DFT results

At the LC-ωPBE level, AlBP₂ (No. 31) shows a calculated energy band gap of 5.81 eV.

According to DFT-PBEsol, NaCd₂InSe₃S (No. 8) has a direction-averaged hole mass mh (harmonic mean) of 0.319 mₑ, a Hill shear modulus of 11.32 GPa, a Young's modulus (Voigt–Reuss–Hill average) of 31.13 GPa, an ω_max(Γ) of the simulation cell of 297.9 cm^-1, an excess enthalpy over a mechanical mixture of I4̄2m NaCd₂InS₄ and I4̄2m NaCd₂InSe₄ of 1.130 meV/atom and a νH of 0.375.

According to DFT-HSE06, In₂C₃N₆ (No. 12) has a calculated minimum vertical band gap of 2.917 eV.

According to DFT-r2SCAN, Ag₂Zn₂In₂TeSe₅ (No. 1) has a theoretical density of 5.599 g/cm³, a mean nearest-neighbour distance of 2.516 Å, a unit cell dimension a of 7.329 Å, a unit-cell parameter b of 7.356 Å, a lattice parameter c of 7.405 Å and a mean bond length at the Te site for 4-fold coordination of 2.702 Å.

According to DFT-PBEsol, CdIn2SiN4 (I-42m) (at 10 GPa) (remark: without LO-TO splitting) has a maximum zone-center phonon frequency (no LO-TO splitting) of 827 cm^-1.

According to r2SCAN+D3(BJ), TiWSSe₃ (No. 156) has a minimum optical phonon frequency ω_min at the Γ point (imaginary modes negative) of 24.77 cm^-1.

At the DFT-r2SCAN level, Ca₂AlAsO₆ (No. 225) (on the lattice of Sr2AlAsO6) shows a static dielectric constant ε0 of 46.5.

According to PBEsol+DMFT, MgSc2Pd3 (P4/mmm) (+3.6% uniaxial strain along [110]) has a maximum dynamically screened moment of a d shell in the paramagnetic state of 0.013 μ_B, a largest instantaneous d-electron local moment of 0.733 μ_B and a mass enhancement factor of 1.005.